DFT results

rev-vdW-DF2//r2SCAN+rVV10 run on a-SiO₂ with a surface OH coverage of 4.1 per nm², MoO2Br2 adsorbed on a full inhibitor layer of bis(dimethylamino)dimethylsilane (bound by SiMe2(NMe2)2 + H* → SiC4H12N* + C2H7N; 2.1 per nm²), 1.45 nm² cell (remark: not checked against measurements; one patch of a glass that a learned potential made; the slab has a lower form) finished: molecular ΔE_ads (negative for binding) = -0.70 eV
ωB97M-V//r2SCAN+rVV10 run on a-Al₂O₃ with a surface OH coverage of 7.2 per nm², pivalic acid adsorbed, 1.11 nm² cell (remark: not checked against measurements; includes a surface proton's move; one patch of a glass that a learned potential made; the slab has a lower form) finished: molecular ΔE_ads (negative for binding) = -1.54 eV